{"formula": "In2GaBNP3", "sg": "P1", "case": "+1% biaxial strain in the (010) plane", "xc": "DFT-r2SCAN", "me* [m₀]": 0.15}
{"formula": "cadmium tin oxide (CdSnO2)", "sg": "Pmm2", "xc": "DFT-r2SCAN", "me* [m₀]": 0.27}
{"formula": "CS14", "sg": "R-3m", "xc": "rVV10", "me* [m₀]": 0.49}
{"formula": "Al7P3As3Sb", "sg": "Imm2", "xc": "TM", "remark": "doubtful", "me* [m₀]": 0.50}